First-principles data

Task: estimate the HSE06-D3(BJ)//r2SCAN+rVV10 with a CCSD(T) cluster correction result for the etch step (*O)SiF3 + HF(g) + HF(g) → *OH + HF(g) + SiF4(g) (HF breaking the last Si-O back bond, with a second HF as the proton's relay; once the site has reacted with 2 HF) on α-cristobalite SiO$_{2}$(101) slab terminated with F at an areal density of 4.9 nm⁻² (1.63 nm² surface cell) (remark: r2SCAN+rVV10 missed its lab check on barriers; a lower adsorbed state, with the proton already passed, may exist).
Answer: activation energy from the adsorbed state 1.56 eV

Task: estimate the transition-state theory on optB88-vdW//r2SCAN+rVV10 result for the reaction Mo(PhEt)2 → Mo(PhEt)* + PhEt* (Mo(PhEt)2 = bis(ethylbenzene)molybdenum) at a full inhibitor layer of butanethiol (bound by BuSH → C4H9S* + ½ H2; 5.9 per nm²), less one molecule per cell, on bare Mo(110) (1.54 nm² cell, gas at 10 Pa) (remark: not checked against measurements; a structure isn't fully relaxed; from a constrained structure, not a true saddle; the final products' energy is unknown; the inhibitors move aside, over an unknown barrier; with estimated vibrations).
Answer: common logarithm of the net per-site reaction rate in s⁻¹ at 150 °C, competition from other reactions ignored -95.1, common logarithm of the net per-site reaction rate in s⁻¹ at 250 °C, competition from other reactions ignored -77.1 and common logarithm of the net per-site reaction rate in s⁻¹ at 350 °C, competition from other reactions ignored -64.9

Q: What does transition-state theory on optB88-vdW//r2SCAN+rVV10 give for the reaction O-H* + HfCl4 → O-HfCl3* + HCl at a full inhibitor layer of trimethoxy(phenyl)silane (bound by SiPh(OMe)3 + H* → SiC8H11O2* + CH4O; 2.5 per nm²) on amorphous HfO$_{2}$ with 6.7×10¹⁴ OH/cm² (1.19 nm² periodic slab, gas held at 10 Pa) (remark: not checked against measurements; an unconfirmed saddle; one patch of a glass that a learned potential made; other bonds change too; with estimated vibrations)?
A: The common logarithm of the net per-site reaction rate in s⁻¹ at 150 °C, competition from other reactions ignored is -6.1, the common logarithm of the net per-site reaction rate in s⁻¹ at 250 °C, competition from other reactions ignored is -5.3 and the common logarithm of the net per-site reaction rate in s⁻¹ at 350 °C, competition from other reactions ignored is -4.7.

Q: What does r2SCAN give for Sb on Si's site next to interstitial N in diamond cubic Si (Fd-3m) (charge +2, Cs symmetry, local vibrational mode: the 2nd highest of 2)?
A: The harmonic ¹⁴N → ¹⁵N isotope shift for the defect N atom is -21.9 cm-1.